| crystal | space group | system | method | remark | result |
|---|---|---|---|---|---|
| InGaZnO4 | P2/m, monoclinic | Se_O, Ga and Zn ordered in rows, charge +2, on the O site with 2 Ga at 1.90 Å and 2 Zn at 1.99 to 2.34 Å, atom: O with 1 Se at 1.84 Å and 2 In at 2.16 to 2.48 Å, 1.8 Å from the defect | r2SCAN ΔSCF | such values missed their lab check | O 1s binding energy shift with respect to the corresponding site in the pristine bulk 1.83 eV; O 1s core-level binding energy shift relative to the average over O sites in the perfect crystal 1.60 eV; O 1s BE shift due to initial-state effects, relative to the same lattice site in the pristine bulk 2.06 eV; final-state relaxation contribution to the O 1s BE shift from the perfect-lattice value at the same site -0.23 eV |
| hydroxylated α-Al2O3(0001), with 15.3 bridging OH per nm² | - | band of the Mo-O stretch of O bonded to Mo (one mode per cell) at the reacting site after the step O-H* + MoOCl4 → O-MoOCl3* + HCl, 1.4 nm² cell | PBEsol | not checked against measurements; the product may have lower forms | integrated IR absorption intensity per cell, polarised along the surface normal 6.5 km/mol |